Crystal & Symmetry & Case & Functional & Remark & Result \\
\hline
ZrIrPtZn & I-4m2, No. 119 & - & DFT-PBEsol & - & density of states within about 0.2 eV of the Fermi level 0.318 states/eV per atom; mean Fermi velocity 7.263 10⁵ m/s; shear modulus (Hill average) 76.58 GPa; Young's modulus (Hill average) 205.1 GPa; elastic constant C11 261.5 GPa; elastic constant C12 183.0 GPa \\
CaAg$_{2}$Ge & R-3m, No. 166 & - & DFT (LDA) & - & density of states within about 0.2 eV of the Fermi level 0.269 states/eV per atom; mean Fermi velocity 7.446 10⁵ m/s \\
YNi2In & R-3m & - & DFT-PBEsol & - & density of states within about 0.2 eV of the Fermi level 0.630 states/eV per atom; mean Fermi velocity 4.770 10⁵ m/s; shear modulus (Hill average) 36.93 GPa; Young's modulus (Hill average) 95.62 GPa; elastic constant C11 182.7 GPa; elastic constant C12 96.18 GPa \\
VGa & Cmcm, No. 63 & at the lattice parameters of TaGa & WC & - & density of states within about 0.2 eV of the Fermi level 0.544 states/eV per atom; mean Fermi velocity 2.281 10⁵ m/s \\
NiMoO$_{3}$ & R-3, No. 148 & -1% (0001) biaxial strain & r²SCAN+rVV10 & - & density of states within about 0.2 eV of the Fermi level 0.280 states/eV per atom; spin polarisation near the Fermi level 78.35 %; largest spin moment on one atom 1.471 μB; energy relative to the unstrained cell 2.038 meV/atom; mean in-plane stress, positive in tension -3.373 GPa \\
Sc$_{4}$Zr & I4/m, No. 87 & - & DFT (LDA) & - & density of states within about 0.2 eV of the Fermi level 1.504 states/eV per atom \\
TaVPd$_{2}$Si$_{4}$ & P4/mmm, No. 123 & - & DFT-HSE06 & - & density of states within about 0.2 eV of the Fermi level 0.296 states/eV per atom; shear modulus (Hill average) 22.12 GPa; Young's modulus (Hill average) 63.89 GPa; elastic constant C11 213.4 GPa; elastic constant C12 202.6 GPa; elastic constant C13 154.4 GPa \\
Sn$_{2}$ZrS$_{3}$Te$_{3}$ & P3m1, No. 156 & - & optB86b-vdW & - & density of states within about 0.2 eV of the Fermi level 0.354 states/eV per atom \\
Sc$_{2}$CuAl$_{3}$ & P-6m2, No. 187 & - & DFT-PBEsol & - & density of states within about 0.2 eV of the Fermi level 0.585 states/eV per atom; shear modulus (Hill average) 64.49 GPa; Young's modulus (Hill average) 156.8 GPa; Drude plasma energy (mean over directions) 4.119 eV; Drude plasma energy (in the basal plane) 3.862 eV; resistivity times mean free path, ρλ (mean over directions) 13.29 10⁻¹⁶ Ω m² \\
TaPt2SSe5 & P3m1 & at 2 GPa & DFT (LDA) & - & density of states within about 0.2 eV of the Fermi level 0.323 states/eV per atom \\
La$_{2}$SnN & R-3m, No. 166 & - & WC & - & density of states within about 0.2 eV of the Fermi level 0.408 states/eV per atom; mean Fermi velocity 4.776 10⁵ m/s \\
Ta$_{2}$MoIr & P4/mmm, No. 123 & - & DFT-PBEsol & - & density of states within about 0.2 eV of the Fermi level 0.619 states/eV per atom; mean Fermi velocity 4.740 10⁵ m/s; shear modulus (Hill average) 93.48 GPa; Young's modulus (Hill average) 251.4 GPa; elastic constant C11 373.1 GPa; elastic constant C12 239.3 GPa \\
PTeSe & C2/m, No. 12 & - & rSCAN & - & density of states within about 0.2 eV of the Fermi level 0.078 states/eV per atom \\
Nb$_{2}$V$_{4}$N$_{3}$ & C2, No. 5 & - & DFT-r2SCAN & - & density of states within about 0.2 eV of the Fermi level 0.512 states/eV per atom \\
Co$_{2}$CrSe$_{4}$ & P-42m, No. 111 & at the lattice parameters of Co$_{2}$CrS$_{4}$ & rVV10 & - & density of states within about 0.2 eV of the Fermi level 0.832 states/eV per atom; spin polarisation near the Fermi level 39.01 %; largest spin moment on one atom 0.695 μB \\
AgTi$_{4}$ & I4/mmm, No. 139 & - & DFT (LDA) & - & density of states within about 0.2 eV of the Fermi level 1.204 states/eV per atom \\
CaLa$_{2}$Ga$_{3}$ & P4/mmm, No. 123 & uniaxial strain ∥ [001]: +2.4% & DFT-HSE06 & - & density of states within about 0.2 eV of the Fermi level 0.585 states/eV per atom \\
Nb$_{2}$TiMo & Fm-3m, No. 225 & - & optB88-vdW & - & density of states within about 0.2 eV of the Fermi level 1.484 states/eV per atom; mean Fermi velocity 4.388 10⁵ m/s \\
AlB & R-3m, No. 166 & - & r²SCAN+rVV10 & - & density of states within about 0.2 eV of the Fermi level 0.182 states/eV per atom; mean Fermi velocity 13.78 10⁵ m/s; Drude plasma energy (mean over directions) 9.833 eV; Drude plasma energy (in the basal plane) 9.943 eV; Drude plasma energy (along c) 9.611 eV; resistivity times mean free path, ρλ (mean over directions) 7.702 10⁻¹⁶ Ω m² \\
TiTa2Nb2 & C2/m & - & r²SCAN+SOC & - & density of states within about 0.2 eV of the Fermi level 1.442 states/eV per atom \\
VMoIrAu & Pmmm, No. 47 & at the lattice parameters of VMoIrRh & DFT-HSE06 & - & density of states within about 0.2 eV of the Fermi level 0.453 states/eV per atom; mean Fermi velocity 5.134 10⁵ m/s \\
HfTa$_{3}$P$_{4}$ & Pm-3m, No. 221 & - & DFT (LDA) & doubtful & density of states within about 0.2 eV of the Fermi level 0.679 states/eV per atom \\
W$_{3}$MoRu$_{2}$ & Cmmm, No. 65 & at the lattice parameters of Nb$_{3}$MoRu$_{2}$ & BEEF-vdW & - & density of states within about 0.2 eV of the Fermi level 1.012 states/eV per atom \\
CaAg$_{4}$P$_{2}$ & Cmmm, No. 65 & +0.8% (001) biaxial strain & DFT-HSE06 & - & density of states within about 0.2 eV of the Fermi level 0.196 states/eV per atom; energy relative to the unstrained cell 1.077 meV/atom; mean in-plane stress, positive in tension 1.077 GPa \\
NbWSe$_{4}$ & Cm, No. 8 & - & DFT-HSE06 & - & density of states within about 0.2 eV of the Fermi level 0.362 states/eV per atom \\
PdPtF$_{6}$ & R-3, No. 148 & - & PBEsol+SOC & - & density of states within about 0.2 eV of the Fermi level 1.169 states/eV per atom \\
Hf$_{2}$ZrCN$_{2}$ & P3m1, No. 156 & uniaxial strain ∥ [11-20]: -1.5% & DFT-PBEsol & - & density of states within about 0.2 eV of the Fermi level 0.272 states/eV per atom; energy relative to the unstrained cell 3.664 meV/atom; uniaxial stress, positive in tension -6.568 GPa \\
Hf$_{2}$InN & R3m, No. 160 & - & DFT-r2SCAN & - & density of states within about 0.2 eV of the Fermi level 0.356 states/eV per atom; mean Fermi velocity 5.053 10⁵ m/s \\
VCoGe & P63/mmc & -2.4% biaxial strain in the (0001) plane & vdW-DF3-opt1 & doubtful: the average over energy may be far from the value at the Fermi level itself, and can even change the other way & density of states within about 0.2 eV of the Fermi level 1.035 states/eV per atom \\
BaVNiP$_{2}$ & I-4m2, No. 119 & +0.8% (110) biaxial strain & DFT-PBEsol & - & density of states within about 0.2 eV of the Fermi level 0.453 states/eV per atom; spin polarisation near the Fermi level 50.32 %; largest spin moment on one atom 0.875 μB; energy relative to the unstrained cell 1.223 meV/atom; mean in-plane stress, positive in tension 1.283 GPa \\
BaCrF6 & R-3m & at 8 GPa & DFT-PBEsol & - & density of states within about 0.2 eV of the Fermi level 0.875 states/eV per atom; spin polarisation near the Fermi level 100 %; largest spin moment on one atom 1.676 μB \\
ScRhZnAu & Pmmm, No. 47 & - & r²SCAN+SOC & - & density of states within about 0.2 eV of the Fermi level 0.450 states/eV per atom; mean Fermi velocity 4.854 10⁵ m/s \\